Formula; Symmetry; System; Functional; Remark; Formation enthalpy [eV]
Sr2IrCoSi2; P-4m2; neutral Si vacancy, 24-atom cell, from the pure elements; r2SCAN+rVV10; -; 3.51
PtIn6; P4/mmm; neutral Pt vacancy, 28-atom cell, Pt-rich; OFR2; doubtful: it includes the strain energy of another functional's geometry; 1.45
ordered GaP0.875As0.125; Fmm2; neutral P vacancy (site 2 of 3), 32-atom cell, from the pure elements; PET-OMAD-S (machine-learned potential); -; 2.98
Sc5Sb4Bi; Immm; neutral Sc interstitial, 30-atom cell, from the pure elements; rMS-RPBEl; doubtful: it includes the strain energy of another functional's geometry; 2.87
TaNbWMo; F-43m; neutral Ta vacancy, 32-atom cell, from the pure elements; MACE-MPA-0 (machine-learned potential); -; 4.61
ScIn; P4/mmm; neutral Sc vacancy, 32-atom cell, Sc-rich; r²SCAN; -; 1.36
YPd2Zn4; P42/mnm; neutral Zn vacancy, 28-atom cell, from the pure elements; SOGGA; doubtful: it includes the strain energy of another functional's geometry; 1.56
Ba2P7I; P21/m; neutral P vacancy (site 5 of 5), 40-atom cell, from the pure elements; GGA-PBEsol; -; 2.23
MgY2ZrO6; P21/c; neutral O vacancy (site 3 of 3), 40-atom cell, from the pure elements; HSE; doubtful: it includes the strain energy of another functional's geometry; 6.83
Ga2Al3BN6; R3; neutral B vacancy, 48-atom cell, from the pure elements; GGA-PBEsol; -; 8.13
TaVMo6; P4/mmm; neutral vanadium-on-Mo antisite (site 1 of 3), 32-atom cell, from the pure elements; HSE; doubtful: it includes the strain energy of another functional's geometry; -0.14
CuAsSe; Pnma; neutral Cu interstitial, 24-atom cell, from the pure elements; GGA-PBEsol; -; 1.13